DFT (r2SCAN) run on HfS2 (hafnium disulfide), two-dimensional crystal finished: E_vac − E_VBM = 6.73 eV
DFT (PBEsol) run on HfZrP2ICl, two-dimensional crystal finished: E_vac − E_VBM = 5.58 eV